Computed values

monoclinic hafnium oxide (P2_1/c), La on the Hf site, charge +2, spin 3/2, about C1 symmetry, nucleus: O with 1 O at 2.09 Å and 4 Hf at 2.20 to 2.45 Å, 8.04 Å from the atom with the most spin by DD-PBE0 on HSE06 geometries (remark: a lower, rearranged state exists) -> isotropic ¹⁷O hyperfine coupling a -23.9 MHz, axial ¹⁷O hyperfine coupling b (A∥ = a + 2b) -24.4 MHz, quadrupole coupling eQVzz/h of ¹⁷O -7.18 MHz, net spin on the atom (in its Voronoi cell) 0.451 electrons
alpha-alumina (R-3c), pair made of Hf on the Al site and a missing O atom, charge -2, spin 1/2, about C1 symmetry, nucleus: O with 4 Al at 1.88 to 1.93 Å, 3.38 Å from the atom with the most spin by HSE06 -> isotropic ¹⁷O hyperfine coupling a -31.0 MHz, axial ¹⁷O hyperfine coupling b (A∥ = a + 2b) -2.94 MHz, net spin on the atom (in its Voronoi cell) 0.028 electrons, net s spin on the atom (in its PAW sphere) 0.003 electrons, net p spin on the atom (in its PAW sphere) 0.013 electrons